1. Cd3BiNAs2 [P-6m2]: PW91 DOS within ~0.2 eV of EF 0.227 states/eV per atom
2. MoNbS3Se [Pm]: r²SCAN+rVV10 DOS within ~0.2 eV of EF 0.422 states/eV per atom
3. rhombohedral Al₃V₂As₃ [R32, No. 155], at the lattice parameters of In₃V₂As₃: DFT-LDA DOS within ~0.2 eV of EF 0.583 states/eV per atom, spin polarization near the Fermi level 33.29 %, maximum site-projected spin moment 2.377 μB
4. hexagonal MnRuAs [P6̄2m, No. 189], at a pressure of 4.5 GPa: DFT (PBE) DOS within ~0.2 eV of EF 0.431 states/eV per atom, spin polarization near the Fermi level -37.60 %, maximum site-projected spin moment 3.963 μB